r2SCAN predicts that Ho6WO12 [R-3] has an electron effective mass m* of 7.40 m₀. r2SCAN predicts that K2NbO2F3 [Pnma, no. 62] has an electron effective mass m* of 1.50 m₀. r2SCAN+U gives NiMnO(BO3) [Pc] an electron effective mass m* of 8.00 m₀. r2SCAN+rVV10 gives Rb3HfS3 [C2/m] an electron effective mass m* of 1.10 m₀. r2SCAN+rVV10 gives C7H15B10N [P-1, no. 2] an electron effective mass m* of 4.80 m₀. r2SCAN gives CaZnSi2N4 [I-4, no. 82] an electron effective mass m* of 0.37 m₀. r2SCAN predicts that MgV2O6 [Amm2, no. 38] has an electron effective mass m* of 2.40 m₀. r2SCAN+rVV10 predicts that RbLuZnSe3 [Cmcm] has an electron effective mass m* of 0.53 m₀. r2SCAN predicts that ZnAlON [Pca21] has an electron effective mass m* of 0.32 m₀. r2SCAN gives K2Zn(H2P2O7)2·2H2O [P-1, no. 2] an electron effective mass m* of 0.52 m₀. r2SCAN+rVV10 gives MgPu2Cl6 [C2/m, no. 12] an electron effective mass m* of 6.20 m₀. r2SCAN+rVV10 gives RbCaBrCl2 [P4/mmm, no. 123] an electron effective mass m* of 0.41 m₀.